Compound & Symmetry & System & Functional & Remark & Result \\
\hline
AlPSe3 & C2/m & neutral Se-on-P antisite, 30-atom cell & r2SCAN+D3(BJ) & - & mean radial displacement of the defect's first coordination shell (positive outward) 0.060 Å; maximum atomic displacement in the host lattice 0.490 Å \\
TiCo$_2$Al$_2$ intermetallic & - & (100) film, slab thickness of about 11 Å & EV93 & doubtful & work function Φ 3.38 eV \\